{"compound": "Al2Ga2YLa", "space_group": "P-3m1", "method": "HSEsol", "calculated E_gap [eV]": 0.0}